{"formula": "SrCaAg₂O₄ (strontium calcium silver oxide)", "sg": "No. 2", "xc": "DFT-LDA", "remark": "doubtful: it includes the strain energy of another functional's geometry", "SrAgO₂–CaAgO₂ mixing energy (C2/m endmembers as reference) [meV per atom]": 4.136}